First-principles data

Q: What does PBEsol+DMFT give for FeSi in #221?
A: The largest persistent d-electron local moment in the paramagnet is 0.122 μB and the largest equal-time local magnetic moment of any d shell is 1.553 μB.

Q: What does PBEsol+DMFT give for a (001) slab of Ti2Co (film thickness ~10 Å, {100}-oriented with respect to the parent cubic axes, Zr in place of the outermost Ti)?
A: The largest persistent d-electron local moment in the paramagnet is 0.510 μB, the largest equal-time local magnetic moment of any d shell is 1.650 μB and the mass enhancement m*/m is 1.351.

Q: What does PBEsol+DMFT give for a neutral Cu interstitial in Sr2MnSi2O7 in P-421m (48-atom cell)?
A: The largest persistent d-electron local moment in the paramagnet is 4.831 μB and the largest equal-time local magnetic moment of any d shell is 4.848 μB.

Q: What does PBEsol+DMFT give for Ti5Se4 in #87?
A: The largest persistent d-electron local moment in the paramagnet is 0.238 μB, the largest equal-time local magnetic moment of any d shell is 1.651 μB and the mass enhancement m*/m is 1.280.